{"compound": "cubic indium oxide", "system": "nitrogen-zinc pair (NO–ZnIn), charge -1, spin 1/2, on the In site with 6 O at a mean 2.19 Å, about C1 symmetry, nucleus: O with 1 Zn at 2.07 Å and 3 In at 2.18 to 2.24 Å, 2.92 Å from the atom with the most spin", "method": "r2SCAN on HSE06 geometries", "e²qQ/h for ¹⁷O [MHz]": 1.74, "integrated spin magnetization in the atom's Voronoi volume [electrons]": 0.029}
{"compound": "monoclinic hafnium oxide", "space_group": "P21/c", "system": "scandium-hydrogen pair (Sc_Hf–H_i), charge -1, spin 1/2, about C1 symmetry, nucleus: O with 4 Hf at 2.11 to 2.28 Å, 2.19 Å from the atom with the most spin", "method": "r2SCAN on HSE06 geometries", "remark": "this charge is never the stable one", "e²qQ/h for ¹⁷O [MHz]": -0.52, "integrated spin magnetization in the atom's Voronoi volume [electrons]": 0.076}
{"compound": "α-alumina", "space_group": "R-3c", "system": "germanium-germanium pair (GeAl–GeAl), charge +1, spin 1/2, about C3 symmetry, nucleus: O with 3 Al at 1.85 to 2.00 Å and 1 Ge at 1.89 Å, 1.89 Å from the atom with the most spin, mean of 3 alike", "method": "hybrid DFT (HSE06)", "remark": "this charge is never the stable one; the sign means little, as η is near 1", "e²qQ/h for ¹⁷O [MHz]": 2.78, "EFG asymmetry (V_xx − V_yy)/V_zz": 0.98}
{"compound": "rutile (titanium dioxide)", "system": "gallium-vacancy pair (GaTi–VO), charge 0, spin 1/2, about C1 symmetry, nucleus: O with 3 Ti at 1.86 to 2.01 Å, 2.01 Å from the atom with the most spin", "method": "DD-PBE0 on HSE06 geometries", "remark": "the defect's images may have set the spin's place; the sign means little, as η is near 1", "e²qQ/h for ¹⁷O [MHz]": -1.18}
{"compound": "ordered Hf0.5Zr0.5O2", "space_group": "Pc", "system": "nitrogen-yttrium pair (NO–YZr), polar orthorhombic phase, Hf and Zr in alternate (001) planes, charge +1, spin 1/2, on the O site with 2 Hf and 1 Zr at a mean 2.11 Å, about C1 symmetry, nucleus: O with 2 Zr at 2.04 to 2.12 Å and 1 Hf at 2.20 Å, 2.61 Å from the atom with the most spin", "method": "r2SCAN on HSE06 geometries", "e²qQ/h for ¹⁷O [MHz]": 1.27, "integrated spin magnetization in the atom's Voronoi volume [electrons]": 0.033}
{"compound": "baddeleyite (zirconia)", "system": "zirconium-site lithium (LiZr), charge -2, spin 1/2, about C1 symmetry, nucleus: O with 3 Zr at 2.05 to 2.20 Å, 2.72 Å from the atom with the most spin", "method": "DD-PBE0 on HSE06 geometries", "remark": "this charge is never the stable one; the sign means little, as η is near 1", "e²qQ/h for ¹⁷O [MHz]": -1.16}
{"compound": "β-gallium oxide", "space_group": "C2/m", "system": "lithium-tin pair (LiGa–SnGa), charge 0, spin 1/2, on the Ga site with 6 O at a mean 2.00 Å and the Ga site with 6 O at a mean 2.00 Å, about C1 symmetry, nucleus: O with 3 Ga at 1.84 to 1.96 Å, 2.98 Å from the atom with the most spin", "method": "r2SCAN on HSE06 geometries", "e²qQ/h for ¹⁷O [MHz]": 4.30, "integrated spin magnetization in the atom's Voronoi volume [electrons]": 0.042}
{"compound": "wurtzite zinc oxide", "space_group": "P63mc", "system": "zinc-site iridium (IrZn), charge 0, spin 3/2, about C3v symmetry, nucleus: O with 3 Zn at 1.96 to 1.97 Å and 1 Ir at 2.15 Å, 2.15 Å from the atom with the most spin, mean of 3 alike", "method": "r2SCAN on HSE06 geometries", "e²qQ/h for ¹⁷O [MHz]": -1.43, "integrated spin magnetization in the atom's Voronoi volume [electrons]": 0.157}
{"compound": "HfSiO4", "space_group": "I41/amd", "system": "Y on Hf's site, charge 0, spin 1/2, about C1 symmetry, nucleus: O with 1 Si at 1.60 Å, 1 Hf at 2.14 Å and 1 Y at 2.36 Å, 2.45 Å from the atom with the most spin", "method": "r2SCAN on HSE06 geometries", "remark": "the defect's images may have set the spin's place", "e²qQ/h for ¹⁷O [MHz]": 3.52, "integrated spin magnetization in the atom's Voronoi volume [electrons]": 0.085}
{"compound": "zircon-type ZrSiO4", "system": "nitrogen-phosphorus pair (NO–PSi), charge -1, spin 1/2, about C1 symmetry, nucleus: O with 1 P at 1.55 Å and 2 Zr at 2.25 to 2.27 Å, 2.27 Å from the atom with the most spin", "method": "r2SCAN on HSE06 geometries", "remark": "this charge is never the stable one", "e²qQ/h for ¹⁷O [MHz]": -5.02, "integrated spin magnetization in the atom's Voronoi volume [electrons]": 0.029}